scandium aluminum nitride ScAl₇N₈ in Cm, silver on the aluminum site, atomically ordered alloy, substitution at the 2a Wyckoff site, 4 neighbouring N atoms, average site–N distance 1.91 Å by r2SCAN → Bader charge on Ag for defect charge state q = +1 0.80 e, Bader charge on Ag for defect charge state q = 0 0.65 e, Bader charge on Ag for defect charge state q = -2 0.31 e
fluorite CaF₂, silver interstitial by r2SCAN (remark: this charge state isn't settled) → Bader charge on Ag for defect charge state q = +3 1.42 e